Computed values

crystal & symmetry & case & theory & surface formation energy [J/m²] \\
\hline
GaCo3Sc2 & R-3m & (11-23)-oriented surface & r2SCAN & 1.92 \\
Y4Ca5Ge10 & Amm2 & (001)-oriented surface, another cut & r2SCAN & 0.54 \\